Calculated properties

When rhombohedral tricalcium uranate (space group R-3, no. 148) is calculated with HSE06, the calculated lowest direct bandgap is 4.16 eV. We ran HSE06 on brannerite-type thorium titanate and found that its calculated lowest direct bandgap is 4.99 eV, its calculated electronic band gap E$_{g}$ with SOC included is 4.65 eV, its mass density is 6.11 g/cc and its decomposition energy (negative if stable) is -2 meV/atom. In the lab, it shows a density of 6.08 g/cm³ (synthetic, solid-state reaction at 1610 C, X-ray diffraction).